{"formula": "Cu8GaGe2", "sg": "Immm", "xc": "HSE06", "ΔEf [eV per atom]": 0.0}